Computed values

formula  case  theory  remark  nuclear quadrupole coupling constant C_Q of ⁷¹Ga [MHz]  asymmetry ηQ of the quadrupole coupling tensor
low-density amorphous InGaZnO₄ (5.24 g/cm³)  Ga atom (with a share of the trapped electrons; neighbours O at 1.86, 1.87 and 1.92 Å; nearest metal Ga at 2.44 Å; 1.45 Å from the defect) at an O vacancy (charge 0; the missing O was bonded to 2 Ga and 1 Zn; nearest metals Ga at 1.5 Å, Ga at 1.6 Å, Zn at 1.9 Å, Zn at 3.1 Å and Ga at 3.7 Å)  HSE06 on r²SCAN geometries  such values missed their lab check; a learned potential made the glass  18.5  0.71